Simulation summary

crystal & space group & case & method & remark & result & experimental value \\
\hline
TaAl3 (110) & I4/mmm & outer planes as cut: Al2/AlTa/Al2/AlTa at depths of 0.0/1.4/2.7/4.1 Å, axes: 3.8 × 3.8 × 8.6 Å & RPBE//rev-vdW-DF2 & not checked against measurements & electron work function 3.79 eV & TaAl3 (phase not stated): work function 3 eV (1500 K, approximate) \\
Si(110), with one H on each top Si atom & - & etch step (*Si)(*SiH)SiF2 + HF(g) → (*Si)SiF3 + *SiH2 (HF breaking the Si-Si chain bond; once the site has reacted with 1 HF), 1.25 nm² cell & HSE06-D3(BJ)//r²SCAN+rVV10 with a ωB97M-V cluster correction & r2SCAN+rVV10 missed its lab check on barriers & E_act (adsorbed reactants → TS) 1.47 eV; ΔETS vs. isolated reactants 1.23 eV; Ea (reverse) 1.93 eV & - \\
gas-phase dissociation MoCp(OMe) → Mo(OMe) + Cp & - & - & r²SCAN-D4//ωB97X-D3(BJ) & not checked against measurements & ΔE_diss(0 K) 3.87 eV & - \\
clean Ru(0001) & - & Br atom (in BrSi; bonded to Si) of reacted SiBr4 (split into BrSi (on Ru) and 3 × Br (on Ru)), surface coverage 0.99 nm⁻² & RPBE ΔSCF on r²SCAN+rVV10 geometries & its lab check passed, but had no case like this; other products may be lower & Br 3d5/2 core-electron binding energy (CEBE) from EF on a scale anchored to one measured line 69.17 eV & - \\
Mg-for-Si substitution in the Mo(110)/a-SiO2/Mo(110) stack (excess O: 1.8 nm⁻²) & - & N = 8.9×10¹³ cm⁻², a-SiO2 site coordinated to 4 O, 3.2 Å from the electrode's outermost plane at interface 1 & PBEsol & one site in one model; includes another atom's leaving its site; includes a wider rearrangement of the stack; only its sign was checked against measurements & shift of the metal/oxide barrier for electrons (positive toward higher effective work function) -0.10 eV & - \\
monolayer SnS2 on a polar monolayer of α-In2Se3-type Ga2S3 & - & 1×1 on 1×1 cells, the polar layer strained to fit, the polar layer's dipole towards SnS2, which lies on its fourfold side & rev-vdW-DF2 & not checked against measurements & calculated bandgap 0.34 eV & - \\
perovskite SrTiO3 with 1 In for Ti and 1 F for O in 8 formula units & - & lowest arrangement found, stress-free, space group P1 & r²SCAN+rVV10 & not checked against measurements & calculated bandgap 2.48 eV & - \\
polar orthorhombic (Pca21) Hf0.5Zr0.5O2 with La on 6.25% of the cation sites and compensating vacancies on 1.56% of the O sites & - & (001) film at +2% biaxial strain, one quasi-random Hf15Zr15La2O63 cell, single domain, axis 1 the long one and 3 along the polarization as counted from fluorite & r²SCAN+rVV10 & not checked against measurements & elastic tensor component C44 81 GPa; elastic tensor component C55 61 GPa; elastic tensor component C66 91 GPa & - \\
[MoF2(OH)2(H2O)2]- (solvent: water) & - & octahedral, S = 3/2 & B3LYP-D4/C-PCM with no outer waters & - & r(O–H) for the most positive H 0.972 angstrom; vibrational zero-point energy 200.7 kJ mol⁻¹; number of atoms directly bonded to the molybdenum atom 6 & - \\
the bcc Mo(110) / bcc W(110) junction & - & listed from the bottom up, strained by up to 0.3%, each crystal's close-packed rows turned from the last one's by 32° & r²SCAN & an idealized interface & net Bader charge of the lower Mo normalized to interface area 0.6 e/nm²; net Bader charge per unit area of the upper W -0.6 e/nm² & - \\
free pair of neutral indium and tungsten atoms & - & lowest electronic state found, relative to the separated-atom limit & scalar-relativistic Hartree-Fock & not checked against measurements & two-body interaction energy at 0.9 Å separation 440.5 eV; two-body interaction energy at 1 Å separation 277.8 eV & - \\
gaseous InMe(NMe2) & - & name: (dimethylamido)(methyl)indium & ωB97X-D3(BJ) & - & center-to-ligand In-C separation 2.185 angstrom; d(In–N) 2.040 angstrom; angle C-In-N 114 degrees & - \\
gas-phase dissociative ionization e⁻ + n-C6H14 → nBu⁺ (rearranged) + C2H5 + 2 e⁻ & - & parent molecule: hexane & r²SCAN-D4//ωB97X-D3(BJ) & - & thermochemical threshold Eth(0 K) 10.41 eV & - \\
gaseous AlH2(SH)⁻ & - & doublet, anion of: dihydrido(sulfanyl)aluminium & ωB97X-D3(BJ) & - & center-to-ligand Al-H separation 1.632 angstrom; d(Al–S) 2.312 angstrom; ∠H–Al–H 113 degrees; smallest angle subtended at aluminum by its hydrogen and sulfur neighbours 104 degrees; largest H–Al–S bond angle 110 degrees & - \\
gas-phase ion-pair formation e⁻ + MePO3H2 → CH2P(O)(OH)2⁺ (rearranged) + H⁻ + e⁻ & - & parent molecule: methylphosphonic acid & CCSD(T)//ωB97X-D3(BJ) & not checked against measurements & thermochemical threshold Eth(0 K) 11.93 eV & - \\
4H-SiC & P63mc & Cl on C's site next to interstitial H, in its lowest form at each charge & HSE06 & its two charges lie on unlike sites or axes; not checked against measurements & trap level Et − Ev (+1/0) 2.56 eV; pressure dependence of the (+1/0) level above EV, d(ET − EV)/dP 4 meV/GPa; pressure coefficient of the energy separation from the (+1/0) level up to the CBM -2 meV/GPa & - \\